Calculated properties

formula; symmetry; case; functional; remark; average electron effective mass [m₀]
SnTiSr2O6; I4/m, tetragonal; with the lattice vectors of Sr2HfSnO6; PBEsol; -; 0.54
SbTiNbO6; P-1; -; GLLB-SC; doubtful; 2.64
MgSn5S6; P4mm, tetragonal; -; r2SCAN+rVV10; -; 1.02
TiSi5N8; I-4, tetragonal; -; LDA; doubtful; 3.22